1. NaIrTe<sub>2</sub> (P6<sub>3</sub>/mmc), ε<sub>biax</sub> = +0.75% in the (0001) plane: PET-OMat-S (machine-learned potential) total energy per atom referenced to zero strain 1.111 meV atom⁻¹, half-trace of the in-plane stress tensor (compression negative) 0.918 GPa
2. SrCaSn<sub>2</sub>Te<sub>2</sub>S<sub>2</sub> (P2/m): PBEsol heat of formation -1.00 eV/atom
3. CsRb<sub>3</sub>Sr<sub>2</sub>Ca<sub>2</sub>As<sub>4</sub> (Fmm2), under 1.5 GPa: PBEsol (remark: without LO-TO splitting) highest-frequency Γ mode without LO–TO splitting 216 cm⁻¹
4. CrGe<sub>4</sub> (Im-3m): PBEsol heat of formation 0.18 eV/atom
5. LaRuSn (P4/nmm): HSE12s density of states within about 0.2 eV of the Fermi energy 0.837 states/eV per atom
6. Mg<sub>2</sub>ScSn (P4/mmm): HSE06 density of states within about 0.2 eV of the Fermi energy 0.293 states/eV per atom, mean Fermi velocity ⟨v<sub>F</sub>⟩ 8.022 10⁵ m/s
7. Hf3SnO8 (C2/m): LDA V/N 12.1 Å³/atom
8. 1T-VS<sub>2</sub> (P-3m1), +3.38% shear, axes [11-20] and [0001]: r2SCAN+D3(BJ) density of states within about 0.2 eV of the Fermi energy 0.328 states/eV per atom, mean Fermi velocity ⟨v<sub>F</sub>⟩ 1.520 10⁵ m/s, spin polarization near the Fermi level 68.05 %, largest atomic spin magnetic moment 1.088 Bohr magnetons, total energy per atom referenced to zero strain 1.204 meV atom⁻¹, shear stress σ<sub>s</sub> 0.651 GPa
9. MgZn<sub>5</sub>S<sub>3</sub>Se<sub>3</sub> (P3m1): r²SCAN (remark: without LO-TO splitting) highest-frequency Γ mode without LO–TO splitting 365 cm⁻¹
10. ZnGaAlS2O2 (C2), -2% biaxial strain in the (001) plane: MACE-MPA-0 (machine-learned potential) lowest zone-center optical phonon frequency (negative if imaginary) 93.51 cm⁻¹
11. Sn2SbAs5 (Fmm2): r²SCAN As–neighbour distance averaged over the 6 closest atoms 2.918 angstrom
12. Ir3Rh (P4/mmm): LDA density of states within about 0.2 eV of the Fermi energy 0.979 states/eV per atom, mean Fermi velocity ⟨v<sub>F</sub>⟩ 5.748 10⁵ m/s
13. ordered Zr<sub>0.5</sub>Ti<sub>0.5</sub>Si (P2<sub>1</sub>/m): HISS (remark: doubtful: it includes the strain energy of another functional's geometry) energy relative to the Pmn21 phase 22.16 meV atom⁻¹
14. Pb<sub>4</sub>Ir<sub>2</sub>Pt<sub>2</sub>C<sub>3</sub>N (Fmmm): r²SCAN (remark: doubtful: two programs disagree under PBEsol) V/N 19.1 Å³/atom
15. MgZn2WN4 (I-42m): SOGGA11 (remark: doubtful) hole effective mass (harmonic mean over directions) 0.929 m0
16. GeH (R-3m), using the SiH cell parameters: PBE0 computed smallest valence-to-conduction band gap at the same k-point 3.254 eV